Computed values

| formula | symmetry | measured | method | result |
|---|---|---|---|---|
| K4La3NpTe8 | R-3m | - | r2SCAN+rVV10 | Np atomic magnetic moment μ(Np) 3.84 μ_B |
| monoclinic Dy5S7 | C2/m, #12 | density 6.35 g/cm³ | DFT-r2SCAN | G-modulus 42.5 GPa; modulus of elasticity 109 GPa; Poisson ratio 0.29; mass per unit volume 6.32 g/cc; bulk modulus −V(∂P/∂V) 84.6 GPa; universal elastic anisotropy index 0.41 |
| orthorhombic CaRuCu | Imma, #74 | - | DFT-r2SCAN | bulk modulus K 110 GPa |
| monoclinic Ti8GaGe2 | C2/m, #12 | - | DFT-r2SCAN | largest spin magnetic moment in an atom-centered sphere 0.64 μ_B |
| triclinic gadolinium bromide tungstate (GdWO4Br) | P-1, #2 | - | DFT-r2SCAN | electron density-of-states effective mass 2.0 m0; electron effective density of states (Nc) at room temperature 7.2e+19 cm⁻³; separation between the lowest conduction band and the next one of the same spin 0.04 eV; spin splitting between the conduction band edges 0.03 eV; effective mass of holes 1.2 m0; valence band DOS mass 4.2 m0 |
| monoclinic SnCl2·2H2O | P21/c, #14 | - | r2SCAN+rVV10 | Vzz(Sn) -17.5 ×10²¹ V/m²; asymmetry parameter η of the Sn EFG tensor 0.36 |
| CoUO4 | Imma | - | r2SCAN+U | average volume of cobalt atoms by Bader partitioning 9.5 Å³; average volume of uranium atoms by Bader partitioning 14.1 Å³; average volume of oxygen atoms by Bader partitioning 12.6 Å³ |
| triclinic CsHfCl14 | P1, #1 | - | r2SCAN+rVV10 | Hf NQCC (absolute value) 374 MHz; highest ν_NQR(Hf) 73.5 MHz |
| HgH | Fddd | - | r2SCAN+rVV10 | absorption cross section per unit volume of a small sphere in water from 400 to 700 nm 11 μm²/μm³; absorption cross section per unit volume of a small sphere in water from 700 to 1350 nm 2.0 μm²/μm³ |
| monoclinic La3Pd3Ge8 | C2/m, #12 | - | DFT-r2SCAN | real dielectric function ε1(633 nm) -0.65; Im(ε) at 633 nm 23 |
| orthorhombic YAm4O9 | Imm2, #44 | - | DFT-r2SCAN | average volume of yttrium atoms by Bader partitioning 13.3 Å³; average volume of americium atoms by Bader partitioning 16.1 Å³; average volume of oxygen atoms by Bader partitioning 13.3 Å³ |
| triclinic C18H14CuN8O8S2 | P-1, #2 | - | r2SCAN+rVV10 | per-atom electron population of the occupied N(2p) states 3.5; nitrogen 2p band centre (filled states only, valence band top at zero) -5.63 eV; per-atom electron population of the occupied H(1s) states 0.6; hydrogen 1s band centre (filled states only, valence band top at zero) -7.37 eV; per-atom electron population of the occupied S(3p) states 3.7; sulfur 3p band centre (filled states only, valence band top at zero) -3.91 eV |
| trigonal ZrVAt6 | P-31m, #162 | - | r2SCAN+rVV10 | average volume of zirconium atoms by Bader partitioning 15.1 Å³; average volume of vanadium atoms by Bader partitioning 13.4 Å³; average volume of astatine atoms by Bader partitioning 48.7 Å³ |
| tetragonal LaPt3Si | I4mm, #107 | - | DFT-r2SCAN | per-atom electron population of the occupied La(5d) states 2.1; La 5d-band center vs. EF (occupied states) -3.34 eV; per-atom electron population of the occupied La(4f) states 0.2; La 4f-band center vs. EF (occupied states) -2.58 eV; per-atom electron population of the occupied Pt(5d) states 9.0; Pt 5d-band center vs. EF (occupied states) -3.81 eV |
| tetragonal BaIn3Ga | I4mm, #107 | - | DFT-r2SCAN | heat of formation -0.50 eV/atom |
| hexagonal HfCo5 | P6/mmm, #191 | - | DFT-r2SCAN | width of the hyperbolic region 0.00 eV; ⟨ε2^inter⟩ (800–2500 nm) 53 |